MnPTe3, sheet by DFT (LDA) -> work function φ 4.68 eV
Rh, (111)-oriented film, about 11 Å thick, with Au for the outermost Rh by DFT (LDA) -> work function φ 5.39 eV
D03 AlFe3, (110) facet, 6.1 Å film by DFT-PBE -> work function φ 4.70 eV
δ-TiH2 [Fm-3m], (111) surface, 12.8 Å film by optB88-vdW -> work function φ 4.35 eV